Calculated properties

| compound | space group | theory | mean distance from Sb to its 12 nearest neighbours [Å] | mean distance from In to its 12 nearest neighbours [Å] |
|---|---|---|---|---|
| Ag2Au6InSb | C2 | DFT (PBEsol) | 2.964 | 2.939 |